Computed values

compound	symmetry	case	method	result
LuScAsTe	R3m, No. 160	-	r2SCAN	ab-plane ρ × λ 16.96 10⁻¹⁶ Ω m²; (ρλ)_c 66.56 10⁻¹⁶ Ω m²
Zr2AuCu	P4/mmm	-	PBEsol	ab-plane ρ × λ 11.69 10⁻¹⁶ Ω m²; (ρλ)_c 8.363 10⁻¹⁶ Ω m²; Poisson's ratio (Hill) 0.434
LaYAl2In2	P-3m1, No. 164	-	r2SCAN	ab-plane ρ × λ 21.37 10⁻¹⁶ Ω m²; (ρλ)_c 13.65 10⁻¹⁶ Ω m²; Poisson's ratio (Hill) 0.221; vL (polycrystal) 4.676 km/s; vt (polycrystal) 2.797 km/s; θD^el 316.6 K
La3Sb2S	P-3m1, No. 164	-	PBEsol	ab-plane ρ × λ 27.15 10⁻¹⁶ Ω m²; (ρλ)_c 45.35 10⁻¹⁶ Ω m²; Poisson's ratio (Hill) 0.271; vL (polycrystal) 4.220 km/s; vt (polycrystal) 2.364 km/s; θD^el 251.1 K
TaMo2W3	P4/mmm, No. 123	-	PBEsol	ab-plane ρ × λ 8.306 10⁻¹⁶ Ω m²; (ρλ)_c 8.633 10⁻¹⁶ Ω m²; Poisson's ratio (Hill) 0.304; vL (polycrystal) 5.359 km/s; vt (polycrystal) 2.844 km/s; θD^el 376.7 K
CoCuAl2	P4/mmm, No. 123	-	r2SCAN	ab-plane ρ × λ 7.834 10⁻¹⁶ Ω m²; (ρλ)_c 13.69 10⁻¹⁶ Ω m²
CaTiAu2Ge	I-4m2, No. 119	-	PBEsol	ab-plane ρ × λ 21.66 10⁻¹⁶ Ω m²; (ρλ)_c 28.05 10⁻¹⁶ Ω m²; Poisson's ratio (Hill) 0.374; vL (polycrystal) 3.760 km/s; vt (polycrystal) 1.687 km/s; θD^el 209.8 K
YAu2AgGa2	P-3m1, No. 164	-	PBEsol	ab-plane ρ × λ 10.90 10⁻¹⁶ Ω m²; (ρλ)_c 11.52 10⁻¹⁶ Ω m²; Poisson's ratio (Hill) 0.354; vL (polycrystal) 3.721 km/s; vt (polycrystal) 1.770 km/s; θD^el 224.5 K
Rh3In	I4/mmm, No. 139	fixed Pd3In cell	PBEsol	ab-plane ρ × λ 17.81 10⁻¹⁶ Ω m²; (ρλ)_c 25.46 10⁻¹⁶ Ω m²
strontium digallide	P6/mmm, No. 191	-	PBEsol	ab-plane ρ × λ 16.19 10⁻¹⁶ Ω m²; (ρλ)_c 32.84 10⁻¹⁶ Ω m²
CaLaIrCu	P3m1, No. 156	-	r2SCAN	ab-plane ρ × λ 35.97 10⁻¹⁶ Ω m²; (ρλ)_c 9.385 10⁻¹⁶ Ω m²
BaLaCd2Zn2	P-3m1	-	PBEsol	ab-plane ρ × λ 12.96 10⁻¹⁶ Ω m²; (ρλ)_c 36.14 10⁻¹⁶ Ω m²; Poisson's ratio (Hill) 0.340; vL (polycrystal) 2.957 km/s; vt (polycrystal) 1.456 km/s; θD^el 162.9 K
Mg3RhCu2	P4/mmm, No. 123	-	PBEsol	ab-plane ρ × λ 11.10 10⁻¹⁶ Ω m²; (ρλ)_c 9.796 10⁻¹⁶ Ω m²; Poisson's ratio (Hill) 0.277; vL (polycrystal) 5.176 km/s; vt (polycrystal) 2.875 km/s; θD^el 387.0 K
ZnScZr2	P4mm	-	r2SCAN	ab-plane ρ × λ 16.45 10⁻¹⁶ Ω m²
fcc palladium	-	-0.75% (111) biaxial strain	r2SCAN	ab-plane ρ × λ 4.178 10⁻¹⁶ Ω m²; (ρλ)_c 4.882 10⁻¹⁶ Ω m²; strain energy 1.272 meV atom⁻¹; mean in-plane normal stress in the tension-positive convention -2.045 GPa
AuZn2Al	I-4m2, No. 119	-	r2SCAN	ab-plane ρ × λ 7.606 10⁻¹⁶ Ω m²; (ρλ)_c 6.887 10⁻¹⁶ Ω m²
cupric oxide	P42/mmc, No. 131	fixed AgO cell	BEEF-vdW	ab-plane ρ × λ 21.55 10⁻¹⁶ Ω m²; (ρλ)_c 11.38 10⁻¹⁶ Ω m²
YScCuAg	P4mm, No. 99	-	r2SCAN	ab-plane ρ × λ 11.81 10⁻¹⁶ Ω m²; (ρλ)_c 21.57 10⁻¹⁶ Ω m²
BaCaLa2Cu	P4/mmm, No. 123	-	PBEsol	ab-plane ρ × λ 26.40 10⁻¹⁶ Ω m²; (ρλ)_c 15.61 10⁻¹⁶ Ω m²; Poisson's ratio (Hill) 0.297; vL (polycrystal) 3.106 km/s; vt (polycrystal) 1.669 km/s; θD^el 166.2 K
La2ZrN3	P-3m1	-	PBEsol	ab-plane ρ × λ 16.22 10⁻¹⁶ Ω m²; (ρλ)_c 17.44 10⁻¹⁶ Ω m²; Poisson's ratio (Hill) 0.263; vL (polycrystal) 6.346 km/s; vt (polycrystal) 3.600 km/s; θD^el 478.8 K
Nb2Zn	I4/mmm, No. 139	-	PBEsol	ab-plane ρ × λ 15.55 10⁻¹⁶ Ω m²; (ρλ)_c 7.763 10⁻¹⁶ Ω m²; Poisson's ratio (Hill) 0.322; vL (polycrystal) 5.499 km/s; vt (polycrystal) 2.819 km/s; θD^el 370.4 K
PdB	I4/mmm, No. 139	-	PBEsol	ab-plane ρ × λ 18.23 10⁻¹⁶ Ω m²; (ρλ)_c 45.81 10⁻¹⁶ Ω m²
Sc2NS	R-3m, No. 166	-	r2SCAN	ab-plane ρ × λ 12.19 10⁻¹⁶ Ω m²; (ρλ)_c 22.97 10⁻¹⁶ Ω m²
TaV2	I4/mmm, No. 139	-	r2SCAN	ab-plane ρ × λ 4.606 10⁻¹⁶ Ω m²; (ρλ)_c 9.143 10⁻¹⁶ Ω m²